Computed values

When TiSi₃O₈ (space group P4̄m2) is calculated with r²SCAN, the lattice parameter along the a axis is 5.377 Å, the lattice constant c is 7.714 Å, the mass density is 1.937 g/cm^3, the mean nearest-neighbor separation is 1.625 Å, the min. Ti–1NN distance is 1.787 Å and the longest Ti–neighbour distance in the first coordination sphere is 1.787 Å.
We ran r²SCAN on Li₆AsPO₈ (space group P23) and found that its effective mass of electrons is 0.68 m0.